Simulation summary

[r2SCAN+rVV10] K2PbO3 (space group Cmc21): bulk modulus = 47 GPa
[r2SCAN] CdP4 (space group P21/c): bulk modulus = 64 GPa
[r2SCAN] trigonal HgCrTeO6 (space group P312): bulk modulus = 121 GPa
[r2SCAN+rVV10] orthorhombic BaFeF4 (space group Cmc21): bulk modulus = 62 GPa
[r2SCAN] tetragonal ZrMo2N (space group P4/nmm): bulk modulus = 255 GPa
[r2SCAN] trigonal FeCo5 (space group P-3m1): bulk modulus = 204 GPa
[r2SCAN] Hf4MnN2 (space group Cmcm): bulk modulus = 176 GPa
[r2SCAN] cubic PbZr3O4F6 (space group Fm-3m): bulk modulus = 175 GPa